Formula, System, Functional, Remark, Result
"hydroxylated m-HfO2(-111) surface (OH coverage: 2.3 nm⁻² terminal, 2.3 nm⁻² bridging)", "band of the Si-O stretch of O bonded to Hf and Si (one mode per cell) at the reacting site after the step O-H* + SiMe2(NMe2)2 → O-SiMe2(NMe2)* + HNMe2, 1.3 nm² cell", rev-vdW-DF2, such values missed their lab check in r2SCAN+rVV10; the product may have lower forms, harmonic wavenumber 916 1/cm
"Si(111), with one H on each top Si atom", "band of the umbrella of CH3 bonded to Si (3 modes per cell) at the reacting site after the step Si-H* + SiMe3(NMe2) → Si-SiMe3* + HNMe2, 1.2 nm² cell", r2SCAN+rVV10, the product may have lower forms, harmonic freq. (intensity-weighted avg.) 1256 1/cm; harmonic vibrational frequency upon H-to-D isotopic substitution 993 1/cm
hydroxylated (101) face of α-cristobalite SiO2 with 4.9 OH nm⁻² present as single silanols, "band of the bend of OH bonded to Hf and Si (the lower in wavenumber of 2 such; one mode per cell) at the reacting site before the step Hf-O-H* + ZrCl4 → Hf-O-ZrCl3* + HCl (earlier: HfCl4 binds at O-H and loses Cl as HCl, then H2O replaces the grafted group's Cl with OH, releasing HCl (three times)), 1.6 nm² cell", r2SCAN+rVV10, "such values missed their lab check in r2SCAN+rVV10; less sure, as it couples to atoms that were held", harmonic wavenumber 522 1/cm
amorphous Si3N4 with 4.3 F and 4.3 NH per nm², "band of the Si-F stretch of F bonded to Si (the lower in wavenumber of 2 such; 4 modes per cell), 1.2 nm² cell", rev-vdW-DF2, "such values missed their lab check in r2SCAN+rVV10; one small patch, and a learned potential made the glass; less sure, as it couples to atoms that were held", harmonic freq. (intensity-weighted avg.) 834 1/cm
α-Al2O3, "carbon-carbon pair (C_O–C_O), charge +2, C1 symmetry, local vibrational mode: the only one, mainly a stretch of C-C", HSE06 at r2SCAN's lattice, "its lab check passed, but had no case like this", harmonic wavenumber 1921 1/cm